crystal & symmetry & case & method & result \\
\hline
Li2Ca3N6 (140) surface & Pmma & terminated by 0.5 Ca (out of CaN) over 0.5 N (out of 2 N), 0.5 N (out of CaN), a half layer of Li, a half layer of Li, CaN0.5 (out of CaN), a half layer of N, 1.5 N (out of 2 N), Ca0.5N (out of CaN) and Li and, on the other side, terminated by 0.5 Ca (out of CaN) over 0.5 N (out of 2 N), a half layer of N, 0.5 N (out of CaN), a half layer of Li, Ca, a half layer of Li, CaN0.5 (out of CaN), 2 N, 1.5 N (out of 2 N), Ca0.5N (out of CaN) and Li & r2SCAN & mean E_surf 0.92 J/m²; average isotropic surface stress (positive = tensile) 0.1 N/m \\
BaGe2P2 (001) surface & P4_2mc & terminated by a half layer of Ba over 2 Ge and, on the other side, terminated by a half layer of Ba over Ba and 2 Ge & r2SCAN & mean E_surf 0.86 J/m²; average isotropic surface stress (positive = tensile) -0.2 N/m \\
Zn2GaPN4 (101) surface & I-4 & terminated by a half layer of Zn over N and, on the other side, terminated by a half layer of Zn over N and Zn & r2SCAN & mean E_surf 2.32 J/m²; average isotropic surface stress (positive = tensile) -0.6 N/m \\
Nb3Te4 & P63/m & (11-20) surface, ending in Te over Nb (out of NbTe2), NbTe (out of NbTe2) and Te and, on the other side, ending in Nb over Te (out of NbTe2), 2 Te (out of NbTe2), Nb and Nb & r2SCAN+rVV10 & mean E_surf 0.80 J/m²; average isotropic surface stress (positive = tensile) 0.7 N/m \\
DyFe2Ge2 (101) surface & I4/mmm & terminated by Dy over Fe and, on the other side, terminated by Fe over Ge & r2SCAN & mean E_surf 1.67 J/m²; average isotropic surface stress (positive = tensile) -0.2 N/m \\
SrMnNiP2 (101) surface & I-4m2 & terminated by a half layer of Sr over Mn and, on the other side, terminated by a half layer of Sr over Ni & r2SCAN & mean E_surf 1.09 J/m²; average isotropic surface stress (positive = tensile) 0.3 N/m \\
Ba2MnTaO6 & I4/mmm & (110) surface, ending in Ba2O2 over MnTaO4 and, on the other side, ending in MnTaO4 over Ba2O2 & r2SCAN+U & mean E_surf 1.24 J/m²; lowest empty surface level below the bottom of the conduction band 0.73 eV; average isotropic surface stress (positive = tensile) 2.7 N/m \\
K4SrU3O12 & Im-3m & (100) surface, ending in K4O2 over O and, on the other side, ending in O over SrU3O8 & r2SCAN & mean E_surf 0.70 J/m²; occupied surface-state energy relative to the VBM 0.22 eV; average isotropic surface stress (positive = tensile) 0.3 N/m \\
MgZn3S4 & Pm & (011) surface, ending in MgZnS2 over Zn2S2 and, on the other side, ending in Zn2S2 over MgZnS2 & r2SCAN & mean E_surf 0.51 J/m²; average isotropic surface stress (positive = tensile) 0.1 N/m \\
ordered TaSe1.5S0.5 (0001) surface & P-6m2 & terminated by Se over Ta, Se and S and, on the other side, terminated by Se over Ta, Se, Se, Ta, Se and S & r2SCAN+rVV10 & mean E_surf 0.20 J/m²; E_cleav 24.5 meV/Å^2; average isotropic surface stress (positive = tensile) -0.1 N/m \\
CaRh2Ge2 (001) surface & I4/mmm & terminated by Ge over 2 Rh and, on the other side, terminated by Ca over Ge & r2SCAN & mean E_surf 1.05 J/m²; average isotropic surface stress (positive = tensile) 0.2 N/m \\
Ca2AgSi3 (010) surface & Fmmm & terminated by AgSi3 over 2 Ca and, on the other side, terminated by 2 Ca over AgSi3 & r2SCAN & mean E_surf 1.21 J/m²; average isotropic surface stress (positive = tensile) 0.0 N/m \\
Zr2TiC3 & P-3m1 & (10-11) surface, ending in Zr over C and Zr and, on the other side, ending in C over Ti & r2SCAN & mean E_surf 2.39 J/m²; average isotropic surface stress (positive = tensile) 0.1 N/m \\
NbMo4 (100) surface & C2/m & terminated by Mo over Mo, Mo and Mo and, on the other side, terminated by Nb over Mo & r2SCAN & mean E_surf 3.08 J/m²; average isotropic surface stress (positive = tensile) 3.1 N/m \\
Mg2FeTeO6 (001) surface & P1 & terminated by Mg over 3 O and Te and, on the other side, terminated by Fe over 3 O & r2SCAN+U & mean E_surf 0.78 J/m²; average isotropic surface stress (positive = tensile) -1.7 N/m \\
Li2PtSb (111) surface & F-43m & terminated by Li over Sb and, on the other side, terminated by Li over Pt & r2SCAN & mean E_surf 0.58 J/m²; average isotropic surface stress (positive = tensile) -0.1 N/m \\
Ce3Ga4Cl (110) surface & I4/mcm & terminated by Ce over 2 Ga and, on the other side, terminated by Ce2Cl2 over Ce & r2SCAN & mean E_surf 1.04 J/m²; average isotropic surface stress (positive = tensile) 0.2 N/m \\
MnCoGa2 (001) surface & P4/mmm & terminated by Mn over Ga and, on the other side, terminated by Ga over Co & r2SCAN & mean E_surf 1.62 J/m²; average isotropic surface stress (positive = tensile) -0.8 N/m \\
B20 AuBe (111) surface & - & terminated by 3 Be over 3 Au and, on the other side, terminated by Au over Be & r2SCAN & mean E_surf 1.24 J/m²; average isotropic surface stress (positive = tensile) 0.5 N/m \\
Sr2FeReO6 (101) surface & I4/m & terminated by Fe over O and, on the other side, terminated by O over SrO, O and Re & r2SCAN & mean E_surf 1.11 J/m²; average isotropic surface stress (positive = tensile) -1.5 N/m \\
Hg3SeS2 (001) surface & Cc & terminated by SeS2 over 3 Hg and, on the other side, terminated by 3 Hg over SeS2 & r2SCAN+rVV10 & mean E_surf 0.60 J/m²; average isotropic surface stress (positive = tensile) 0.7 N/m \\
SnVO4 (110) surface & Cmmm & terminated by O over V and, on the other side, terminated by O over Sn & r2SCAN+U & mean E_surf 1.33 J/m²; occupied surface-state energy relative to the VBM 0.16 eV; average isotropic surface stress (positive = tensile) 1.5 N/m \\
YMgCu2 & P63/mmc & (0001) surface, ending in Y over Cu and, on the other side, ending in Cu over Mg & r2SCAN & mean E_surf 1.23 J/m²; average isotropic surface stress (positive = tensile) 1.4 N/m \\
Cu3FeS4 (101) surface & I-42m & terminated by Cu over S, Cu, S and Fe and, on the other side, terminated by S over Cu, S and Fe & r2SCAN & mean E_surf 0.63 J/m²; average isotropic surface stress (positive = tensile) 0.0 N/m \\